DFT results

compound, system, method, remark, Bader charge of V (at the easiest hop's saddle) [e], Bader volume of V (at the easiest hop's saddle) [Å³], magnetic moment of V (at the easiest hop's saddle) [μB], distance from V to its nearest atom (at the easiest hop's saddle) [Å]
interstitial V in amorphous Ru80P20, "atom relaxed after insertion at the largest voids, unweighted mean over sites", r²SCAN, a learned potential made the glass, 1.16, 9.0, 0, 2.29